peroxide O-O bond arising from self-trapping of holes (net charge +2) in the amorphous In2O3 network, arithmetic mean over sites at the VB maximum, E_C − E_F = 0, reference: pristine film | hybrid DFT (HSE06) (remark: a learned potential made the glass; not checked against measurements, and a related check on crystals missed) | energy of formation for charge state +2: 2.05 eV
transition state of the gas-phase ligand exchange Ru(acac)2(CO)2 + Si2H6 → RuH(acac)(CO)2 + CH3C(O)CHC(CH3)OSiH2SiH3, singlet path; acac: acetylacetonate | ωB97X-D3(BJ) | magnitude of the imaginary wavenumber: 115 1/cm | internuclear distance R(Ru–Si) of the additional bond between the two reactant fragments: 2.73 angstrom | Mayer bond order of the additional Ru–Si bond between the two reactants: 0.30 | Hirshfeld charge of the first reactant fragment: 0.07 e
dissociative electron ionisation of an isolated Sr(OH)2 molecule into Sr(OH)⁺, neutral OH and 2 outgoing electrons | ωB97M-V//ωB97X-D3(BJ) (remark: not checked against measurements) | thermochemical threshold at 0 K: 9.50 eV
Na adatom on freestanding h-BN (monolayer) with a Stone-Wales bond-rotation defect, binding site reached from above, in-plane periodic sheet, 72 atoms per cell excluding the adatom | r²SCAN+rVV10 (remark: the atom heals the defect) | top filled electronic level, measured from the vacuum level on the side where the atom sits: -3.10 eV | LUMO level, with the atom-side vacuum level as zero: -1.89 eV
aqueous acid etch step on an oxidized Sn nitride surface (cluster Sn(OH)3-NHSn(OH)3, Sn-N bond hydrolyzed with H3O⁺), 3 additional explicit water molecules, 1 M etchant, hydrolysis | ωB97M-V/SMD//B3LYP-D4 (remark: this method missed its lab check; rough, as its top isn't a saddle; the metal has fewer neighbors than in many solids, so may react far more easily than its film; the metal may hold too few waters; ωB97M-V's barriers on metals are below measured ones; forms with a further bridge, which can be much lower, were left out) | Δ‡G at 25 °C (greatest increase from the reactants or any preceding local minimum): 54.6 kJ/mol | lg(k/s⁻¹) per bond from Eyring theory at 25 °C and c(etchant) = 1 mol/L: 3.2
gas-phase oxidative-addition TS for RhCl(PF3) + N2H4 → Rh(NH2)2Cl(PF3), via the spin-triplet route | ωB97X-D3(BJ) | magnitude of the imaginary wavenumber: 992 1/cm | Hirshfeld charge of the first reactant fragment: -0.14 e | net spin population on the first reactant fragment: 1.41
gas-phase reaction RuCp2 → RuCp + Cp | a collision-limit estimate on PBE0-D3(BJ) (remark: not checked against measurements) | upper-bound log10 k(p→∞) at 200 °C, with k in s⁻¹: -41.5 | upper-bound log10 k(p→∞) at 300 °C, with k in s⁻¹: -30.4 | upper-bound log10 k(p→∞) at 400 °C, with k in s⁻¹: -22.6
Zr(OH) + F⁻ channel of DEA to gaseous ZrF(OH) | B2GP-PLYP-D3(BJ)//ωB97X-D3(BJ) (remark: not checked against measurements; a ground state's spin is unsure; spin-contaminated) | thermochemical threshold at 0 K: 3.33 eV
tetragonal (P42/nmc) ZrO2:Ga with Ga at a cation-site fraction of 12.5% and compensating V_O at an O-site fraction of 3.12%, Zr28Ga4O62 SQS supercell, one configuration, matched to the polar phase's (001) plane at -2% biaxial strain, own lowest-energy orientation | DFT (r2SCAN) (remark: not checked against measurements; the tetragonal cell is distorted, and is tetragonal only on average) | mean electronic dielectric constant: 4.94
low-density a-InGaZnO4 (ρ = 4.75 g/cm³), O atom (bonded to 2 In and 1 Ga; 3.79 Å from the defect) at an O vacancy holding two H (charge +2; as one H on metal and a hydroxyl; the missing O was bonded to 1 In and 3 Zn; nearest metals Zn at 1.9 Å, In at 1.9 Å, Zn at 2.0 Å, Zn at 3.1 Å and Zn at 3.2 Å) | DFT (r2SCAN) (remark: not checked against measurements; a learned potential made the glass; without the cell's charged background, about 0.2 eV higher per unit of positive charge; with the core hole its sign may differ) | initial-state O 1s binding energy relative to the average for oxygen in the defect-free film: 0.37 eV | O 1s BE shift (initial state only, same atom, defective minus pristine): 0.18 eV
gaseous BO2, name: boron dioxide | ωB97X-D3(BJ) | mode 1 harmonic frequency (4 modes sorted low to high): 421 1/cm | mode 2 harmonic frequency (4 modes sorted low to high): 510 1/cm | mode 3 harmonic frequency (4 modes sorted low to high): 1085 1/cm | mode 4 harmonic frequency (4 modes sorted low to high): 1101 1/cm
gas-phase ion-pair formation e⁻ + AlMe2(CH2SiMe3) → AlMe2⁺ + CH2SiMe3⁻ + e⁻ | r²SCAN-D4//ωB97X-D3(BJ) (remark: not checked against measurements) | thermochemical threshold at 0 K: 8.91 eV